First-principles data

crystal, space group, system, theory, remark, result
a-In–Ga–Zn–O with cation ratio In:Ga:Zn = 4:2:3, -, "O atom (bonded to 2 In and 2 Zn at 1.98 to 2.16 Å), melt-quench model no. 2, without defects", r2SCAN with semicore states, such values missed their lab check; a learned potential made the glass, NQCC C_Q for ¹⁷O 2.59 MHz
"layered hexagonal AlN doped with 50 cat% Sc, held flat", -, "wz (0001) in-plane lattice, ε∥ = +1%, 1 SQS, Al24Sc24N48", HSE06 on r2SCAN+rVV10 geometries, this method missed its lab check, calculated electronic band gap (counting any defect levels) 2.07 eV
isolated neutral Cr–Te atom pair, -, for the lowest-energy unrestricted determinant found, scalar-relativistic r2SCAN, -, N↑ − N↓ at 0.4 Å separation 2; N↑ − N↓ at 0.45 Å separation 4; N↑ − N↓ at 0.5 Å separation 2; N↑ − N↓ at 0.6 Å separation 2; N↑ − N↓ at 0.7 Å separation 2; N↑ − N↓ at 0.8 Å separation 2
"O-deficient Ge-doped monoclinic Hf0.5Zr0.5O2 (P21/c), 6.25% of cations replaced by Ge and 1.56% of O sites vacant without charge compensation", -, "stress-free, Hf15Zr15Ge2O63 SQS supercell, one configuration", HSE06, not checked against measurements, shortest pseudocubic lattice parameter 5.126 Å; second-longest pseudocubic lattice parameter 5.174 Å; longest pseudocubic lattice parameter 5.324 Å
a-In–Ga–Zn–O with cation ratio In:Ga:Zn = 2:1:2, -, "Zn atom (bonded to 4 O; 3.70 Å from the defect) at interstitial H (charge -1; as a hydroxyl; nearest metals Ga at 2.3 Å, In at 2.4 Å, Zn at 2.7 Å, In at 2.7 Å and Zn at 2.8 Å)", r2SCAN, "such values missed their lab check; a learned potential made the glass; it may ionize in a larger cell; metals trap two of the electrons, and in HSE06 such forms are almost never as stable as charge +1", ⁶⁷Zn C_Q 29.2 MHz; asymmetry parameter η of the electric field gradient tensor 0.01
B-doped wurtzite GaN with B on 8.33% of cation sites, -, "(0001) film, -1% biaxial strain, Ga44B4N48 SQS cell, homogeneous polarization switching via the h-BN-like structure", PBEsol, the same calculation in r2SCAN+rVV10 missed its lab check; real films switch at far lower fields, "Ec (intrinsic, max. path slope, forward) 40.1 MV/cm; intrinsic switching field from the maximum slope of the energy path, backward 41.2 MV/cm"
"Cu (111), bare", -, "bis(ethylcyclopentadienyl)ruthenium adsorbed on a full inhibitor layer of acetylacetone (enol) (bound by Hacac → C5H7O2* + ½ H2; 2.7 per nm²), 1.48 nm² periodic slab model", optB88-vdW//r2SCAN+rVV10, not checked against measurements, E_ads of the molecule (negative = bound) -0.89 eV
amorphous In2O3, -, "In atom (bonded to 5 O and 1 H; to 6 O without the defect; 1.91 Å from the defect) at an O vacancy holding one H (charge +1; as H on metal; the missing O was bonded to 3 In; nearest metals In at 1.9 Å, In at 2.0 Å, In at 2.9 Å, In at 3.6 Å and In at 3.7 Å)", r2SCAN, "such values missed their lab check, which had only other elements; a learned potential made the glass", ¹¹⁵In C_Q 151 MHz; asymmetry parameter η of the electric field gradient tensor 0.34
the gas-phase ion-pair formation e⁻ + CF3CHFCHF2 → CF3CHF⁻ + CHF2⁺ + e⁻, -, "parent molecule: 1,1,1,2,3,3-hexafluoropropane", ωB97M-V//ωB97X-D3(BJ), not checked against measurements, thermochemical onset at 0 K 10.99 eV
gas-phase electron-impact dissociative ionization ReS + e⁻ → Re⁺ + S + 2e⁻, -, -, ωB97M-V//ωB97X-D3(BJ), not checked against measurements; a ground state's spin is unsure, thermochemical onset at 0 K 11.43 eV
CuAl2, "I4/mcm, #140", In-for-Al substitution, RPBE on r2SCAN geometries, not checked against measurements, "defect formation energy of dissolved In, chemical potentials fixed by bulk In and bulk Al 0.68 eV"
isolated neutral Ar–Sr atom pair, -, energetically lowest electronic state obtained, scalar-relativistic r2SCAN, -, highest occupied orbital eigenvalue εH at 2 Å -3.09 eV; highest occupied orbital eigenvalue εH at 2.2 Å -3.11 eV; highest occupied orbital eigenvalue εH at 2.4 Å -3.14 eV; highest occupied orbital eigenvalue εH at 2.6 Å -3.17 eV; highest occupied orbital eigenvalue εH at 2.8 Å -3.22 eV; highest occupied orbital eigenvalue εH at 3 Å -3.27 eV
cyclo[C(CH3)CH2CH2CH2CH] adsorbed on Si-terminated ZrSi2(021) (axes c < a < b), -, -, detailed balance with unit sticking on rev-vdW-DF2, this method missed its lab check on binding energies, log10 of the desorption rate constant in s⁻¹ at 200 °C 7.1; log10 of the desorption rate constant in s⁻¹ at 300 °C 9.0; log10 of the desorption rate constant in s⁻¹ at 400 °C 10.3
"acetone adsorbed on Ir(111), with a quarter layer of O in fcc hollows (2×2)", -, "coverage 0.98 per nm², intact", rev-vdW-DF2, -, shortest bond length between an O atom of the adsorbate and an Ir atom of the surface 2.13 Å
β-Si3N4(0001) surface with 6.0 NH2/nm² and 6.0 NH/nm², -, "reaction N-GaEt2* + NH3 → N-GaEt(NH2)* + C2H6 (co-reactant's ligand exchange; following N-H* + GaEt3 → N-GaEt2* + C2H6; the grafted Ga is bonded to one N and one NH2 of the surface), 1.50 nm² simulation cell", transition-state theory on HSE06-D3(BJ)//r2SCAN+rVV10, r2SCAN+rVV10 missed its lab check on barriers, log10(k/s⁻¹) from the adsorbed state at 300 °C 0.1; log10(k/s⁻¹) from the adsorbed state at 400 °C 2.1
the gas-phase oxygen transfer Ni(CO)3 + N2O → NiO(CO)3 + N2, -, -, PBE0-D3(BJ)//ωB97X-D3(BJ), "the same calculation in ωB97M-V missed its lab check on transition metals' reaction enthalpies; a species has a lower, rearranged form", enthalpy of reaction at 298 K 18.1 kJ/mol
cubic diamond (C), -, "substitutional Ga, total magnetic moment 1 μB for q = 0 and 0 μB for q = -1", DD-r2SCAN, such values missed their lab check, "reorganisation energy λ for q = 0, starting at the q = -1 equilibrium geometry 0.23 eV; Huang–Rhys factor for lattice relaxation after the charge-state change -1 → 0, evaluated in charge state 0 2.8; effective phonon energy ħΩ in charge state 0, along the 0/-1 configuration coordinate 81 meV; reorganisation energy λ for q = -1, starting at the q = 0 equilibrium geometry 0.26 eV; Huang–Rhys factor for lattice relaxation after the charge-state change 0 → -1, evaluated in charge state -1 2.8; effective phonon energy ħΩ in charge state -1, along the 0/-1 configuration coordinate 92 meV"
the aqueous cleavage of the Si-N bond of Si(NH2)(OH)2-NH2 (a cluster model of silicon nitride) by acid hydrolysis with H3O⁺, -, "3 further explicit waters, etchant at 1 mol/L, an alternative to the lowest path found, associative path", PBE0-D3(BJ)/SMD//B3LYP-D4, this method missed its lab check; ωB97M-V's Si-N barriers are far below those from measured etch rates, Δ‡G at 25 °C (greatest increase from the reactants or any preceding local minimum) 32.9 kJ/mol
B–O bond scission in BO* to give B* and O* on CsCl-structured RuSi(110) with mixed Ru/Si termination, -, -, rev-vdW-DF2, this method missed its lab check; the surface itself rearranges, transition-state energy relative to the adsorbed reactant 2.29 eV
InAs (F-43m) with Si on 3.7% of the In sites (6.6×10²⁰ cm⁻³), -, "periodic array of neutral dopants, at the undoped r2SCAN+rVV10 lattice", r2SCAN, the same calculation in HSE06 missed its lab check, spin-orbit correction to the optical effective mass m*_opt in a rigid-band model of the pristine host at equal electron density 0.0 %
amorphous InGaZnO4 of low density (4.75 g/cm³), -, "O atom (bonded to 1 In, 1 Ga and 1 Zn; 3.99 Å from the defect) at interstitial H (charge +1; as a hydroxyl; nearest metals Ga at 2.4 Å, Ga at 2.6 Å, Zn at 2.7 Å, Zn at 2.9 Å and In at 3.2 Å)", r2SCAN, "not checked against measurements; a learned potential made the glass; without the cell's charged background, about 0.2 eV higher per unit of positive charge; with the core hole its sign may differ", O 1s XPS binding energy shift (initial-state approximation) referenced to the mean of all O sites in the defect-free film 0.44 eV; defect-induced initial-state shift in the O 1s binding energy of the same atom 0.02 eV
SiH2F2(ads) → SiH2F(ads) + F(ads) on the Mo(321) surface, -, -, harmonic transition-state theory on rev-vdW-DF2, this method missed its lab check on barriers; it probably has a faster way to split; further bonds break past the saddle, "base-10 logarithm of the forward reaction rate constant in s⁻¹ at 200 °C 8.8; base-10 logarithm of the forward reaction rate constant in s⁻¹ at 300 °C 9.4; base-10 logarithm of the forward reaction rate constant in s⁻¹ at 400 °C 9.9; log10 of the site-normalized backward rate constant in s⁻¹ at unit coverages, 300 °C -0.1; log10 of the reaction probability per gas-surface collision at 300 °C 0.0"
bare RuAl(110), -, "surface Al atom (bonded to 6 Ru and 3 Al, and to 2 C of the adsorbate; 0.1 Å below the adsorbate-free surface's top heavy atom) beside intact adsorbed (benzene)(1,3-cyclohexadiene)ruthenium, coverage 1.00 per nm²", r2SCAN+rVV10, "partly dissociated, with a bond stretched by over 18%; at best metastable, as a reacted form is lower", distance from Al to its nearest bonded Ru neighbour 2.46 Å; maximum bond distance r_max(Al–Ru) 2.60 Å; shortest Al–Al bond 2.84 Å; longest Al-Al bond distance 3.00 Å; shortest Al–C bond length to the adsorbate 2.31 Å; maximum bond length r_max(Al–C_ads) 2.37 Å
"monoclinic Ga2O3 (β phase, C2/m) with a substitutional Sn density of 9.5×10²⁰/cm³ (2.5% of the Ga lattice sites)", -, "charge-neutral periodic doping, site bonded to 6 oxygen atoms, cell fixed to the undoped r2SCAN lattice, no spin-orbit interaction", HSE06 on r2SCAN geometries, not checked against measurements, number of conduction electrons per impurity atom 1; calculated energy gap of the pure host crystal 4.151 eV